Calculated properties

tetragonal Ta$_{2}$NiOs$_{3}$Rh$_{2}$ (P4mm) by DFT-r2SCAN => density 17.36 g/cm³, cohesive energy 7.33 eV/atom, states at Fermi level 0.791 per eV per atom
trigonal Mg$_{2}$Sb$_{4}$SiBr$_{8}$ (P3m1) by r²SCAN+rVV10 => formation energy -0.94 eV per atom